Calculated properties

## bare rutile SnO2(110) after adsorption of 9.3 H per nm², 1.29 nm² surface cell
r²SCAN+rVV10 results
remark: a rebuilt layer, which a real surface needn't reach; sensitive to the slab's thickness
initial mean Bader charge on lifted surface O with 1 bonds to added H: -1.27 e
mean Bader charge of lifted surface O bonded to 1 H from the added atoms, after modification: -1.31 e

## hydroxylated monoclinic HfO2 (-111) facet with 2.3 terminal OH and 2.3 μ-OH groups per nm², C atom (bonded to H, 2 C and Ru; one of 5 alike) of intact adsorbed (2,4-dimethylpentadienyl)(ethylcyclopentadienyl)ruthenium, surface coverage 0.76 nm⁻²
r²SCAN ΔSCF on r²SCAN+rVV10 geometries results
remark: not checked against measurements
core-level C 1s binding-energy shift (relative to C bonded to H, 2 C and Ru in gaseous Ru(EtCp)(dmpd), a mean over 5 such atoms): 0.00 eV
initial-state part of the C 1s shift (relative to C bonded to H, 2 C and Ru in gaseous Ru(EtCp)(dmpd), a mean over 5 such atoms): 0.76 eV
final-state (screening) part of the C 1s shift (relative to C bonded to H, 2 C and Ru in gaseous Ru(EtCp)(dmpd), a mean over 5 such atoms): -0.76 eV

## CH3OH* dissociating to CH2OH* + H* on Ru(10-15) at 2.4 Me-amd/nm², 1.69 nm² cell, Me-amd: N,N'-dimethylacetamidinate
r²SCAN+rVV10//rev-vdW-DF2 results
remark: the same calculation in rev-vdW-DF2 missed its lab check on clean surfaces' barriers
transition-state energy relative to the adsorbed reactant: 0.59 eV
reverse reaction barrier with respect to separately adsorbed products: 0.87 eV

## HCO adsorbed on Rh(211) already carrying 2.8 CH2CHCH2 adsorbates per square nanometre, surface cell area 1.07 nm²
rev-vdW-DF2 results
remark: this method missed its lab check on clean surfaces; an adsorbed state may be short-lived
reaction energy to form it from the gases CH4, H2O and H2: 1.22 eV
shift in adsorption energy vs. the clean surface (positive if weaker): 0.22 eV

## a C vacancy near the interface of SiO2 on 4H-SiC(1-100), 3.7 Å into the 4H-SiC from interface 1, at a site bonded to 4 Si, Fermi level at the VBM of 4H-SiC, against graphite
r2SCAN meta-GGA results
remark: one site in one model; not checked against measurements
defect formation energy in charge state +2: 2.53 eV
defect formation energy in charge state +1: 3.43 eV
defect formation energy in charge state 0: 4.74 eV
defect formation energy in charge state -1: 6.99 eV
defect formation energy in charge state -2: 9.43 eV

## gaseous TeO2Br2, name: dibromodioxotellurium
G0W0@ωB97X-D3(BJ)//ωB97X-D3(BJ) results
remark: not checked against measurements
electron binding energy of occupied level 2, numbered downward from the highest with degenerate levels taken together: 11.6 eV
electron binding energy of occupied level 3, numbered downward from the highest with degenerate levels taken together: 11.8 eV
electron binding energy of occupied level 4, numbered downward from the highest with degenerate levels taken together: 11.9 eV
electron binding energy of occupied level 5, numbered downward from the highest with degenerate levels taken together: 12.1 eV
electron binding energy of occupied level 6, numbered downward from the highest with degenerate levels taken together: 12.4 eV
electron binding energy of occupied level 7, numbered downward from the highest with degenerate levels taken together: 12.7 eV

## amorphous In2O3 (a-In2O3), H atom (of a hydroxyl; nearest O at 0.976 and 1.90 Å; its O has In at 2.19 Å (which has 6 O), In at 2.32 Å (6 O), In at 2.43 Å (7 O)) at interstitial H (charge +1; as a hydroxyl; nearest metals In at 2.4 Å, In at 2.7 Å, In at 2.7 Å, In at 2.8 Å and In at 2.8 Å)
r2SCAN meta-GGA results
remark: such values missed their lab check, which had only other elements; a learned potential made the glass
NQCC C_Q for ²H: 0.261 MHz
asymmetry ηQ of the quadrupole coupling tensor: 0.03

## (111)-oriented silicon with its outermost atoms capped 1:1 by CH3, reacted F2 (split into CH3F (with CH3 from the slab, with no bond to the surface) and F (on Si)), surface coverage 0.87 nm⁻²
r²SCAN on r²SCAN+rVV10 geometries results
remark: other products may be lower
vacuum-level shift upon adsorption (vs. the adsorbate-free surface): 0.11 eV

## OH-terminated α-cristobalite SiO2(101) with 4.9 OH nm⁻² as single silanols, reaction Zr-O-H* + SiH3(NiPr2) → Zr-O-SiH3* + HNiPr2 (next cycle's ligand exchange; following O-H* + ZrCl4 → O-ZrCl3* + HCl and then O-ZrCl3* + H2O → O-ZrCl2(OH)* + HCl and then O-ZrCl2(OH)* + H2O → O-ZrCl(OH)2* + HCl and then O-ZrCl(OH)2* + H2O → O-Zr(OH)3* + HCl; the grafted Zr is bonded to one O and one OH of the surface), 1.63 nm² supercell
RPBE//r²SCAN+rVV10 results
remark: r2SCAN+rVV10 missed its lab check on barriers; a higher saddle may lie on the way
forward barrier, largest rise from a minimum to a saddle point: 0.10 eV
ΔETS (vs. separated reactants): 0.66 eV

## Ge(100)-p(2×2) + 3.1 S/nm², adsorbed on the bare buckled-dimer surface, 1.28 nm² surface cell
rev-vdW-DF2//r²SCAN+rVV10 results
remark: a rebuilt layer, which a real surface needn't reach; r2SCAN+rVV10 missed its lab check on level shifts
surface-modification-induced change in vacuum level relative to the electrostatic potential at the slab center: 0.92 eV

## cubic Y2O3 (space group Ia-3), Bi on Y's site, charge -2, on the Y site with 6 O at 2.25 to 2.33 Å, atom: Bi with 4 O at 2.25 to 2.71 Å, part of the defect
r²SCAN ΔSCF results
remark: such values missed their lab check, which had only other elements; the frozen core may make Bi's shifts too large
Bi 4f core-level shift with respect to Bi_Y in the 0 charge state: -2.02 eV
Bi 4f BE shift due to initial-state effects, relative to the Bi-on-Y defect at q = 0: -1.75 eV
final-state screening term in ΔEB(Bi 4f) relative to Bi_Y(q = 0): -0.27 eV

## N vacancy decorated with 2 H atoms in the interfacial region of Si3N4 on the polar faces of GaN, N-face (000-1) GaN/a-Si3N4 interface 2, 1.4 Å into the Si3N4
HISS results
remark: one site in one model; not checked against measurements
energy required to remove 2 H as free atoms, with the charge staying at +1: 6.27 eV
E_bind (positive = bound) referenced to 2 H atoms in vacuum, EF = (E_VBM + E_CBM)/2 of GaN: 6.27 eV
energy released on binding 2 free H atoms, EF = E_CBM of GaN: 4.39 eV